{"compound": "InGaZnO4 (amorphous, low density, 4.75 g/cm³)", "system": "In atom (with a share of the trapped electrons; neighbours O at 2.15, 2.27 and 2.28 Å; nearest metal In at 3.06 Å; 2.64 Å from the defect) at interstitial H (charge -1; as a hydroxyl; nearest metals Ga at 2.3 Å, Zn at 2.4 Å, In at 2.6 Å, Zn at 2.9 Å and In at 3.0 Å)", "method": "LAK on r²SCAN geometries", "remark": "such values missed their lab check, which had only other elements; a learned potential made the glass; metals trap two of the electrons, and in HSE06 such forms are almost never as stable as charge +1", "quadrupole coupling C_Q of ¹¹⁵In [MHz]": -292, "field-gradient asymmetry η": 0.34}
{"compound": "amorphous In-Ga-Zn oxide (In:Ga:Zn = 10:1:1)", "system": "In atom (bonded to 5 O; 3.22 Å from the defect) at interstitial H (charge -1; as a hydroxyl; nearest metals In at 2.6 Å, In at 2.6 Å, In at 2.8 Å, In at 2.9 Å and In at 3.0 Å)", "method": "DFT-r2SCAN", "remark": "such values missed their lab check, which had only other elements; a learned potential made the glass; it may ionize in a larger cell; metals trap two of the electrons, and in HSE06 such forms are almost never as stable as charge +1; includes a lasting rearrangement of the glass", "quadrupole coupling C_Q of ¹¹⁵In [MHz]": 223, "field-gradient asymmetry η": 0.54}
{"compound": "amorphous In-Ga-Zn oxide (In:Ga:Zn = 5:1:3)", "system": "In atom (bonded to 6 O at 2.13 to 2.34 Å) (the lower in coupling of 2 such), defect-free, quenched sample 2", "method": "LAK on r²SCAN geometries", "remark": "such values missed their lab check, which had only other elements; a learned potential made the glass", "quadrupole coupling C_Q of ¹¹⁵In [MHz]": -125}
{"compound": "amorphous In-Ga-Zn oxide (In:Ga:Zn = 3:1:2)", "system": "In atom (bonded to 6 O; 2.84 Å from the defect) at interstitial H (charge +1; as a hydroxyl; nearest metals Ga at 2.7 Å, In at 2.8 Å, In at 2.8 Å, In at 2.8 Å and Zn at 2.9 Å)", "method": "DFT-r2SCAN", "remark": "such values missed their lab check, which had only other elements; a learned potential made the glass; includes a lasting rearrangement of the glass", "quadrupole coupling C_Q of ¹¹⁵In [MHz]": 163, "field-gradient asymmetry η": 0.86}
{"compound": "amorphous InZnO_x (In/Zn = 1/1)", "system": "In atom (bonded to 5 O at 2.06 to 2.21 Å), pristine, quenched model 4", "method": "LAK on r²SCAN geometries", "remark": "such values missed their lab check, which had only other elements; a learned potential made the glass", "quadrupole coupling C_Q of ¹¹⁵In [MHz]": 200}
{"compound": "amorphous InZnO_x (In/Zn = 1/2)", "system": "In atom (bonded to 5 O; 2.58 Å from the defect) at interstitial H (charge +1; as a hydroxyl; nearest metals Zn at 2.3 Å, In at 2.6 Å, In at 2.8 Å, In at 2.9 Å and Zn at 3.2 Å)", "method": "DFT-r2SCAN", "remark": "such values missed their lab check, which had only other elements; a learned potential made the glass", "quadrupole coupling C_Q of ¹¹⁵In [MHz]": 200, "field-gradient asymmetry η": 0.60}
{"compound": "a-In2O3", "system": "In atom (bonded to 5 O; 3.54 Å from the defect) at an O vacancy (charge +2; the missing O was bonded to 4 In; nearest metals In at 2.0 Å, In at 2.4 Å, In at 2.5 Å, In at 2.7 Å and In at 3.2 Å)", "method": "LAK on r²SCAN geometries", "remark": "such values missed their lab check, which had only other elements; a learned potential made the glass; includes a lasting rearrangement of the glass", "quadrupole coupling C_Q of ¹¹⁵In [MHz]": -169}
{"compound": "amorphous InGaO_x (In/Ga = 1/1)", "system": "In atom (bonded to 5 O; 2.65 Å from the defect) at an O vacancy holding two H (charge 0; as two H on metals; the missing O was bonded to 1 In and 2 Ga; nearest metals Ga at 1.9 Å, Ga at 2.0 Å, In at 2.2 Å, In at 3.5 Å and Ga at 3.7 Å)", "method": "DFT-r2SCAN", "remark": "such values missed their lab check, which had only other elements; a learned potential made the glass; the sign means little, as η is near 1", "quadrupole coupling C_Q of ¹¹⁵In [MHz]": 296, "field-gradient asymmetry η": 0.91}
{"compound": "amorphous InGaO_x (In/Ga = 1/2)", "system": "In atom (with a share of the trapped electrons; neighbours O at 2.13, 2.21, 2.27 and 2.57 Å; nearest metal In at 3.15 Å; 2.41 Å from the defect) at interstitial H (charge -1; as a hydroxyl; nearest metals In at 2.4 Å, In at 2.7 Å, In at 2.7 Å, In at 2.8 Å and In at 3.0 Å)", "method": "LAK on r²SCAN geometries", "remark": "such values missed their lab check, which had only other elements; a learned potential made the glass; it may ionize in a larger cell; metals trap two of the electrons, and in HSE06 such forms are almost never as stable as charge +1; includes a lasting rearrangement of the glass", "quadrupole coupling C_Q of ¹¹⁵In [MHz]": 315, "field-gradient asymmetry η": 0.43}
{"compound": "amorphous indium gallium zinc oxide with an atomic ratio of In:Ga:Zn = 1:1:2", "system": "In atom (bonded to 6 O; 3.31 Å from the defect) at interstitial H (charge +1; as a hydroxyl; nearest metals Zn at 2.5 Å, Zn at 2.6 Å, Zn at 2.6 Å, Zn at 2.9 Å and Zn at 3.0 Å)", "method": "DFT-r2SCAN", "remark": "such values missed their lab check, which had only other elements; a learned potential made the glass; includes a lasting rearrangement of the glass", "quadrupole coupling C_Q of ¹¹⁵In [MHz]": -242, "field-gradient asymmetry η": 0.86}
{"compound": "amorphous indium gallium zinc oxide with an atomic ratio of In:Ga:Zn = 2:1:1", "system": "In atom (bonded to 5 O at 2.10 to 2.23 Å), pristine, quenched model 1", "method": "r²SCAN with semicore states", "remark": "such values missed their lab check, which had only other elements; a learned potential made the glass; the sign means little, as η is near 1", "quadrupole coupling C_Q of ¹¹⁵In [MHz]": -50}
{"compound": "amorphous indium gallium zinc oxide with an atomic ratio of In:Ga:Zn = 1:2:1", "system": "In atom (bonded to 5 O; 3.74 Å from the defect) at an O vacancy holding one H (charge -1; as H on metal; the missing O was bonded to 1 Ga and 3 Zn; nearest metals Zn at 1.7 Å, Zn at 1.8 Å, Zn at 2.3 Å, Ga at 2.8 Å and In at 3.5 Å)", "method": "DFT-r2SCAN", "remark": "such values missed their lab check, which had only other elements; a learned potential made the glass; metals trap two of the electrons, and in HSE06 such forms are almost never as stable as charge +1", "quadrupole coupling C_Q of ¹¹⁵In [MHz]": -152, "field-gradient asymmetry η": 0.58}
{"compound": "amorphous In-Ga-Zn oxide (In:Ga:Zn = 4:1:1)", "system": "In atom (bonded to 5 O; to 6 O without the defect; 2.39 Å from the defect) at an O vacancy (charge 0; the missing O was bonded to 3 In and 1 Zn; nearest metals In at 1.9 Å, In at 2.0 Å, In at 2.4 Å, Zn at 2.7 Å and Ga at 3.6 Å)", "method": "DFT-r2SCAN", "remark": "such values missed their lab check, which had only other elements; a learned potential made the glass; it may ionize in a larger cell", "quadrupole coupling C_Q of ¹¹⁵In [MHz]": -356, "field-gradient asymmetry η": 0.16}
{"compound": "amorphous indium gallium zinc oxide with an atomic ratio of In:Ga:Zn = 2:1:3", "system": "In atom (bonded to 6 O at 2.07 to 2.36 Å), pristine, quenched model 1", "method": "LAK on r²SCAN geometries", "remark": "such values missed their lab check, which had only other elements; a learned potential made the glass", "quadrupole coupling C_Q of ¹¹⁵In [MHz]": -220}
{"compound": "amorphous indium gallium zinc oxide with an atomic ratio of In:Ga:Zn = 3:1:1", "system": "In atom (with a share of the trapped electrons; neighbours O at 2.06, 2.07, 2.18 and 2.18 Å; nearest metal In at 2.72 Å; 2.48 Å from the defect) at interstitial H (charge -1; as a hydroxyl; nearest metals Ga at 2.3 Å, In at 2.5 Å, In at 2.5 Å, In at 2.8 Å and Ga at 2.9 Å)", "method": "HSE06 on r²SCAN geometries", "remark": "such values missed their lab check, which had only other elements; a learned potential made the glass; it may ionize in a larger cell; metals trap two of the electrons, and in HSE06 such forms are almost never as stable as charge +1; includes a lasting rearrangement of the glass", "quadrupole coupling C_Q of ¹¹⁵In [MHz]": -214, "field-gradient asymmetry η": 0.80}
{"compound": "amorphous In-Ga oxide (In:Ga = 3:1)", "system": "In atom (bonded to 5 O at 2.02 to 2.22 Å), defect-free, quenched sample 2", "method": "r²SCAN with semicore states", "remark": "such values missed their lab check, which had only other elements; a learned potential made the glass; the sign means little, as η is near 1", "quadrupole coupling C_Q of ¹¹⁵In [MHz]": 307}